Calculations on the ligand-exchange pathway from YCl<sub>3</sub> + SiH<sub>2</sub>Cl<sub>2</sub> to YHCl<sub>2</sub> + SiHCl<sub>3</sub> in the gas phase with r2SCAN-D4//ωB97X-D3(BJ) (remark: not checked against measurements) yield a Δ<sub>r</sub>H(298 K) of 140.9 kJ mol⁻¹. With CCSD(T)//ωB97X-D3(BJ), we obtain for the gas-phase metathesis of VCl<sub>4</sub> with SiH<sub>3</sub>N(CH<sub>3</sub>)<sub>2</sub> to form V(N(CH<sub>3</sub>)<sub>2</sub>)Cl<sub>3</sub> and SiH<sub>3</sub>Cl (remark: not checked against measurements) a Δ<sub>r</sub>H(298 K) of -68.9 kJ mol⁻¹. With PBE0-D3(BJ)//ωB97X-D3(BJ), we obtain for the ligand-exchange pathway from NbF<sub>5</sub> + BBr<sub>3</sub> to NbBrF<sub>4</sub> + BBr<sub>2</sub>F in the gas phase (remark: not checked against measurements) a Δ<sub>r</sub>H(298 K) of -38.7 kJ mol⁻¹. Calculations on the gas-phase ligand exchange SnH2(CH3)2 + AlH3 → SnH3(CH3) + AlH2(CH3) with r2SCAN-D4//ωB97X-D3(BJ) (remark: not checked against measurements) yield a Δ<sub>r</sub>H(298 K) of -24.9 kJ mol⁻¹. Calculations on BBrF<sub>2</sub> + HF → BF<sub>3</sub> + HBr (gas-phase protonolysis) with PBE0-D3(BJ)//ωB97X-D3(BJ) yield a Δ<sub>r</sub>H(298 K) of -74.4 kJ mol⁻¹.